DFT results

Q: What does r2SCAN+rVV10 give for the (11-20) surface of CdAl4Sb4S [R3m] (ending in CdAl4Sb4S over CdAl4Sb4S)?
A: The surface energy γ is 0.69 J m⁻².

Q: What does r2SCAN+rVV10 give for the (0 1 0) facet of monoclinic HgMg2Se3 [Cc] (outermost layer MgHgSe2, subsurface Mg2Se2)?
A: The mean in-plane tensile surface stress is 0.1 N/m.

Task: estimate the r²SCAN result for the (10-11) surface of Li9Al4Sn5 [P-3m1] (ending in half a plane of Li over Sn).
Answer: surface energy γ 0.47 J m⁻²

Q: What does r2SCAN+U give for the (0 1 1) facet of monoclinic Ag2O8P2V [P21/c] (outermost layer half a layer of O, subsurface half a layer of O and Ag2O)?
A: The on-site magnetic moment μ of the outermost V atoms is 0.74 μ_B.